DFT results

Calculations on Si-on-C substitution near the SiO<sub>2</sub>/4H-SiC interface in polar-face model 3 (in 4H-SiC at a depth of 3.8 Å from its Si-face (0001) interface with SiO<sub>2</sub> (no. 1), 4 Si in the site's first shell) with HISS (remark: one site in one model; shallow levels aren't counted) yield a stable charge state in the p-type limit (E<sub>F</sub> at the top of the 4H-SiC valence band) of 1 e and a q(E<sub>F</sub> = E<sub>C</sub>), 4H-SiC of 0.00 e.